Q: What does DD-RSH-CAM give for a Mg-for-Al substitution in GaAlSb$_{2}$ (P$\bar{4}$m2) (an ordered alloy) (remark: this method missed its lab check)?
A: The max. stable charge state q is 0.00 e and the lowest stable defect charge state is -1 e.

Q: What does DFT-PBEsol give for Sn cluster with 6 atoms on Ag(111) (lowest form found, unreacted with the surface) (remark: the same calculation in r2SCAN+rVV10 missed its lab check)?
A: The island binding energy per atom with respect to well-separated adatoms (> 0 if bound) is 0.63 eV, the adatom detachment energy (one atom, final state an isolated adatom) is 0.71 eV, the fragmentation energy into adsorbed clusters of 4 and 2 atoms is 0.75 eV and the fragmentation energy into adsorbed clusters of 3 and 3 atoms is 0.69 eV.

Task: estimate the DFT-r2SCAN result for the recoil ejection of HfF from the surface of rearranged form of amorphous HfO2 with F, then modified (O replaced by 2 F: 3.3 per nm²) (kick along the outward normal to the group HfF as a whole, which has 6 Hf-F bonds to the surface and whose Hf lies 1.82 Å below the highest atom, 1.19 nm² cell at 0 K) (remark: not checked against measurements; a learned potential made the glass).
Answer: energy to remove a neutral HfF fragment to infinity without any relaxation 22.43 eV

Task: estimate the DFT-r2SCAN result for diffusion of the Hf$_{\mathrm{Ge}}$-V$_{\mathrm{Ge}}$ complex in tetragonal GeO$_{2}$ (path: the lowest for long-range travel along one line, charge -4) (remark: not checked against measurements).
Answer: E$_{m}$ 3.32 eV

Q: What does r2SCAN+rVV10 give for the band of the symmetric Si-C stretch of CH3 bonded to Si (one mode per cell) at the reacting site after the step Ge-H* + SiMe3(NMe2) → Ge-SiMe3* + HNMe2 on H–Ge(111) (one Ge–H bond per surface Ge) (1.2 nm² cell) (remark: the product may have lower forms)?
A: The harmonic normal-mode frequency is 631 cm⁻¹ and the harmonic wavenumber after deuteration (H → D) is 565 cm⁻¹.

Q: What does detailed balance with unit sticking on optB88-vdW//rev-vdW-DF2 give for Al(C2H5)2Cl adsorbed on Al/Co-terminated CoAl(110) (remark: the same calculation in rev-vdW-DF2 missed its lab check on binding energies)?
A: The desorption rate constant at 200 °C, log10(k/s⁻¹) is -0.8 and the desorption rate constant at 300 °C, log10(k/s⁻¹) is 2.4.

Q: What does harmonic transition-state theory on rev-vdW-DF2 give for SiH$_{4}$* → SiH$_{3}$* + H* on acac-precovered Ir(211) (1.6 acac/nm²) (1.82 nm² cell, acac: acetylacetonate) (remark: this method missed its lab check on clean surfaces' barriers; a bond is so stretched that an adsorbate may be little more than its pieces; the layer rearranges into a higher form than its reference, and a lower one may exist; an adsorbed state may be short-lived; the layer has a lower arrangement that the search missed; counts from the reactant's rearranged layer; the search may have missed a lower arrangement of the layer; the saddle is mainly another motion than the bond's breaking; further bonds break past the saddle)?
A: The log10 of the site-normalized backward rate constant in s⁻¹ at unit coverages, 300 °C is -14.6.

Task: estimate the r2SCAN+rVV10 result for the reaction Si-O + HBr → Si-Br + H-O of one molecule with one Si-O bond in Si$_{36}$O$_{75}$H$_{6}$ model of amorphous SiO$_{2}$ with a 1:6 OH-to-Si ratio (at one 1.59 Å bond picked as typical, with the attacked Si bonded to 4 O, and the leaving O to 2 Si at an angle of 172° to the bond, before the molecule comes) (remark: the glass is a bond-switching model).
Answer: partial charge of the attacked silicon from Bader analysis 3.27 e and Bader charge on the leaving O atom -1.64 e

Task: estimate the transition-state theory on r2SCAN+rVV10 result for the reaction SiH2Cl* → SiHCl* + H* (decomposition of an adsorbed fragment; the group's H moves to a surface Si atom that is three or more bonds from its site, and its Si atom bonds to a surface Si atom that is two bonds from its site) at the two atoms of one dimer (Si-SiH2Cl and Si-Cl) on otherwise bare Si(001)-(2×1) with one P atom immediately beneath the site (2.36 nm² cell) (remark: this method missed its lab check on barriers; a bare dimer is flat rather than buckled in some state; a spin crossing wasn't calculated; its electronic state is in doubt; the reference surface relaxed to a lower form).
Answer: log10 of the rate constant in s⁻¹ at 400 °C 6.8 and log10 of the rate constant in s⁻¹ at 600 °C 8.2

Q: What does HSE06 ΔSCF on r2SCAN+rVV10 geometries give for a surface Ga atom (bonded to 3 O, and to O of the adsorbate; level with the adsorbate-free surface's top heavy atom) beside reacted AlMe2(OiPr) (split into C4H10AlO (on Ga and O) and CH3 (on Ga)) on β-Ga$_{2}$O$_{3}$ (010) surface without adsorbates (coverage 0.73 per nm²) (remark: its lab check passed, but had no case like this; the surface is metastable, as it has a lower form; its calibration, in a metal, may not carry over; other products may be lower)?
A: The Ga 2p3/2 core ionization energy (relative to the vacuum level of the surface with no adsorbate, calibrated using one experimental peak) is 1123.62 eV.

Task: estimate the transition-state theory on r2SCAN+rVV10 result for a single H adatom on Mg(0001) (remark: this method missed its lab check on barriers).
Answer: rate constant k$_{hop}$(25 °C) per path, easiest direction 3.8e+09 s⁻¹, rate constant k$_{hop}$(100 °C) per path, easiest direction 2e+10 s⁻¹, rate constant k$_{hop}$(250 °C) per path, easiest direction 1.3e+11 s⁻¹ and rate constant k$_{hop}$(400 °C) per path, easiest direction 3.8e+11 s⁻¹

Q: What does harmonic transition-state theory on rev-vdW-DF2 give for the reaction Rh(hfac)(CO)2* → Rh(CO)2* + hfac* on Rh(211) precovered with 5.6 NH per nm² (1.78 nm² cell, hfac: hexafluoroacetylacetonate) (remark: this method missed its lab check on clean surfaces' barriers; a lower path may have been missed; may be too fast, as any rise to the separated fragments isn't counted; DFT didn't follow the whole path)?
A: The log10 of the forward rate constant in s⁻¹ at 200 °C is 5.3, the log10 of the forward rate constant in s⁻¹ at 300 °C is 6.8, the log10 of the forward rate constant in s⁻¹ at 400 °C is 7.9 and the log10 of the unblocked reaction probability per gas-surface encounter at 300 °C (no blocking by the layer) is 0.0.

Q: What does r2SCAN+rVV10 give for La/Nb co-substituted Pca2₁ ZrO$_{2}$ (La on 6.25% of cation sites, Nb on 6.25% of cation sites) ((001) film at 0% biaxial strain, one quasi-random Zr28La2Nb2O64 cell, uniform polarization reversal with oxygen crossing the cation planes, through Pbcm)?
A: The volume per cation site (TS) is 33.81 Å3 and the computed VBM–CBM gap (at the transition state) is 3.64 eV.

Task: estimate the HSE06 on r2SCAN geometries result for an O atom (bonded to 3 Ga; 3.20 Å from the defect) at an O vacancy holding one H (charge -1; as H on metal; the missing O was bonded to 2 In and 1 Ga; nearest metals Ga at 1.5 Å, In at 1.8 Å, In at 2.3 Å, Ga at 3.0 Å and Ga at 3.3 Å) in a-In-Ga-O (cation ratio In:Ga = 1:1) (remark: such values missed their lab check; a learned potential made the glass; it may ionize in a larger cell; metals trap two of the electrons, and in HSE06 such forms are almost never as stable as charge +1).
Answer: C_Q (e²qQ/h) of ¹⁷O 5.28 MHz

Task: estimate the r2SCAN with HSE06 band edges result for a Ni-for-Ce substitution in ceria (CeO$_{2}$) (Fm$\bar{3}$m) (remark: such peaks were too low in GaN; this method missed its lab check on levels).
Answer: emission maximum assuming radiative hole capture by a center of charge -2 1.28 eV

Q: What does DFT-r2SCAN give for an O atom (of a hydroxyl; neighbours Ga at 1.99 Å (which has 5 O), Ga at 2.01 Å (6 O), In at 2.31 Å (6 O); H at 1.022 Å; 1.02 Å from the defect) at interstitial H (charge +1; as a hydroxyl; nearest metals Ga at 2.4 Å, Ga at 2.4 Å, Ga at 2.4 Å, In at 2.8 Å and In at 2.9 Å) in amorphous In-Ga oxide (In:Ga = 2:1) (remark: such values missed their lab check; a learned potential made the glass; the sign means little, as η is near 1)?
A: The C_Q (e²qQ/h) of ¹⁷O is -2.96 MHz and the quadrupole asymmetry parameter η is 1.

Task: estimate the DFT-HSE06 result for O-vacancy defect in an a-In-Ge-O film composition of In:Ge = 5:1 (atomic) (mean over sites, Fermi level at the conduction band minimum, against ½O2) (remark: a learned potential made the glass; not checked against measurements).
Answer: E$_{f}$ (q = +2) 2.27 eV

Task: estimate the LAK with a full core hole on r2SCAN geometries result for an O atom (neighbours Ga at 1.84 Å (which has 4 O), Zn at 2.07 Å (5 O), In at 2.14 Å (5 O)) in amorphous In-Ga-Zn oxide (In:Ga:Zn = 10:1:1) (defect-free, quenched sample 5, 1 eV broadening, energy scale calibrated to ZnO's measured peak) (remark: such values missed their lab check; a learned potential made the glass).
Answer: photon energy at which the O K-edge absorption cross section first reaches 0.25 Mb 531.76 eV, normalized first moment of the O K-edge XAS spectrum over 528–548 eV 538.38 eV, energy position of peak 1 of 3 in the O K-edge X-ray absorption near-edge structure 534.6 eV, photon energy of O K-edge absorption peak 2 of 3 537.1 eV and O K-edge XAS peak energy E$_{peak}$ (3rd of 3) 544.7 eV

Q: What does LAK on r2SCAN geometries give for an O atom (bonded to 2 Ga and 1 Zn; 2.98 Å from the defect) at an O vacancy holding one H (charge -1; as H on metal; the missing O was bonded to 1 Ga and 3 Zn; nearest metals Zn at 1.5 Å, Ga at 1.7 Å, Zn at 2.0 Å, Zn at 2.3 Å and Ga at 3.5 Å) in amorphous In-Ga-Zn oxide (In:Ga:Zn = 1:3:6) (remark: such values missed their lab check; a learned potential made the glass; metals trap two of the electrons, and in HSE06 such forms are almost never as stable as charge +1; the sign means little, as η is near 1)?
A: The C_Q (e²qQ/h) of ¹⁷O is 4.11 MHz.

Q: What does r2SCAN with HSE06 band edges give for Co on In's site in InAl3P4 (P-43m) (an ordered alloy) (remark: this method missed its lab check)?
A: The max. stable charge state q is 1 e and the lowest stable defect charge state is -1 e.

Task: estimate the HISS + one-dimensional multiphonon theory with HSE06 coupling result for Re on In's site in bixbyite In2O3 (Ia-3) (on the In site with 6 O neighbours at a mean 2.19 Å, net spin 1 μB at charge +3 and 2 μB at charge +2) (remark: such values missed their lab check badly, and real capture can be far faster).
Answer: electron capture cross section by direct multiphonon emission at 300 K for the defect in charge state +3 8.1e-15 cm²

Task: estimate the DFT-r2SCAN result for helium trapped by the aluminum vacancy in NiAl (Pm$\bar{3}$m) (He next to 7 Al and 7 Ni, one Ni atom moved from its own site to a site of Al) (remark: not checked against measurements; the lone vacancy reconstructs, with one Ni atom moved from its own site to a site of Al).
Answer: ZPE-uncorrected E$_{bind}$(He_i–vacancy) with attraction taken as positive 3.04 eV and interstitial He–vacancy binding energy including zero-point energy (positive = attractive) 3.05 eV

Task: estimate the DFT-r2SCAN result for K migration by the vacancy mechanism in Ti2AlC (P63/mmc) (on Al's site, paired with a vacancy of Al) (remark: not checked against measurements; a structure wasn't relaxed in its final electronic state).
Answer: E$_{b}$(solute–vacancy), with E$_{b}$ > 0 for attraction 0.36 eV

Task: estimate the LAK on r2SCAN geometries result for a Zn atom (bonded to 5 O; 3.48 Å from the defect) at an O vacancy holding one H (charge -1; as H on metal; the missing O was bonded to 1 In, 2 Ga and 1 Zn; nearest metals Zn at 1.9 Å, Ga at 1.9 Å, In at 2.5 Å, Ga at 2.9 Å and Ga at 3.1 Å) in amorphous InGaZnO4 (remark: such values missed their lab check; a learned potential made the glass; it may ionize in a larger cell; metals trap two of the electrons, and in HSE06 such forms are almost never as stable as charge +1; includes a lasting rearrangement of the glass).
Answer: ⁶⁷Zn NQCC (C_Q) 22.3 MHz